DFT results

With PET-OMat-S (machine-learned potential), we obtain for InAlPSb (P3m1) a volume of 27.9 Å³/atom.
With rev-vdW-DF2, we obtain for WMo3S6Se2 (Imm2) (+5.4% shear strain between [001] and [100]) a hole mass (harmonic mean over directions) of 0.811 m_e, an energy relative to the unstrained cell of 13.81 meV/atom and a shear stress of 4.396 GPa.
With PET-OMat-S (machine-learned potential), we obtain for Ta2SiGe (Pmc2_1) a lowest optical phonon at the zone centre (negative if imaginary) of 75.05 cm⁻¹.
Calculations on Fe2CdSi (P4/mmm) with r²SCAN (remark: doubtful: it relaxed to a cell whose proportions differ from the given one's by over 8%) yield a lowest optical phonon at the zone centre (negative if imaginary) of 105.5 cm⁻¹.
Calculations on C9H11ClN2O (P-1) with HSE06+D3 yield a longest distance from O to its first shell of neighbours of 0.980 Å.
With HSE06+D3(BJ), we obtain for C20H8Cl4N2 (P2_1/c) a theoretical band gap of 0.94 eV.
Calculations on As2O3 (P2_1/m) with rev-vdW-DF2 (remark: doubtful) yield a mean electron effective mass of 1.94 m_e.
Calculations on NOF (P2_12_12_1) with rVV10 (remark: doubtful) yield a lattice constant a of 3.854 Å, a lattice constant b of 3.987 Å and a lattice constant c of 10.55 Å.
With PBEsol, we obtain for PrAgAl3 (I4mm) a spin polarisation near the Fermi level of 81.89 % and a largest spin moment on one atom of 2.092 μB.
Calculations on Fe2As2O7 (P2_1/c) with HISS yield a net magnetic moment of 0.73 μB/atom.
With r2SCAN50, we obtain for InGa7Te3Se5 (P3m1) (+3% biaxial strain in the (0001) plane, other dimensions held) a theoretical band gap of 2.78 eV.
Calculations on LaZr2Sn (Cmcm) with MACE-MPA-0 (machine-learned potential) yield a volume of 27.9 Å³/atom.